Calculated properties

## CaRu2C2 in I4/mmm
r²SCAN+D3(BJ) results
D(E) averaged from about 0.4 eV below to about 0.4 eV above E_F: 0.371 states/eV per atom

## B3P2Sb in P3m1, Te substituting for P (site 4 of 4), 1 in 16
r²SCAN+rVV10 results
substitutional energy: 2.9 eV

## Cu2Pt9Ti in P4/mmm
PBEsol results
D(E) averaged from about 0.4 eV below to about 0.4 eV above E_F: 0.878 states/eV per atom

## 2H-AlCuO2 (10-10) surface, 4.9 Å film
PBEsol results
electron affinity χ: 3.4 eV

## OV (11-20) surface in R-3m, 6.6 Å film
HSE06 results
D(E) averaged from about 0.2 eV below to about 0.2 eV above E_F: 0.223 states/eV per atom
spin polarization around the Fermi energy: 100 %
highest spin moment of any atom: 2.506 μ_B

## CaLaS2 (110) surface in P4/mmm, 17.2 Å film
optB88-vdW results
remark: doubtful: it includes the strain energy of another functional's geometry
surface energy σ: 0.7 J/m²

## ordered Mg0.5Zn0.5Se (110) surface in Pna2_1, 10.7 Å film
HSE06 results
valence band maximum below the vacuum level: 6.3 eV

## NbPt2, (110)-oriented slab, about 10 Å thick, with Ta for the outermost Nb
r2SCAN results
D(E) averaged from about 0.2 eV below to about 0.2 eV above E_F: 0.536 states/eV per atom

## CoPd6Zn in P4/mmm, neutral Co-on-Zn antisite defect, 32-atom cell
r2SCAN results
average outward displacement of the defect's nearest neighbors: -0.009 Å
largest host-atom relaxation distance: 0.021 Å

## Li2BeSiTe4 in I-4, Co substituting for Li (site 1 of 2), 1 in 8
HSE06 results
remark: doubtful: it includes the strain energy of another functional's geometry
substitutional energy: 1.7 eV

## BiCaCu in P6_3mc
BEEF-vdW results
D(E) averaged from about 0.2 eV below to about 0.2 eV above E_F: 0.067 states/eV per atom

## orthorhombic BiCrO3, Sb atom occupying a Bi lattice site, 1 in 8
LDA results
remark: not the ground state
total spin magnetic moment of the cell: 24 μ_B
highest spin moment of any atom: 2.959 μ_B

## K3NbSe2Te2 in Fmm2, neutral missing Nb atom, 32-atom cell
PBE0 results
calculated maximum gap around the Fermi energy: 1.624 eV
calculated highest occupied to lowest unoccupied eigenvalue gap: 1.624 eV
total spin magnetic moment of the cell: 1 μ_B
highest spin moment of any atom: 0.272 μ_B

## BF5Zn in C2/c, Au atom occupying a Zn lattice site, 1 in 4
HSE06 results
calculated maximum gap around the Fermi energy: 3.129 eV
calculated highest occupied to lowest unoccupied eigenvalue gap: 2.901 eV
total spin magnetic moment of the cell: 1 μ_B
highest spin moment of any atom: 0.607 μ_B

## TaW6 in R-3
EAM (force field) results
Voigt–Reuss–Hill shear modulus: 142.6 GPa
Young's modulus E in the Hill approximation: 367.9 GPa
C11: 484.4 GPa
C12: 196.4 GPa
C13: 192.2 GPa
C33: 494.4 GPa

## Fe5Hf in F-43m
PET-OMat-S (machine-learned potential) results
polycrystalline longitudinal elastic wave velocity v_l: 5.065 km/s
transverse sound velocity v_t of the polycrystalline aggregate: 2.653 km/s
Debye temperature from elastic constants: 376.6 K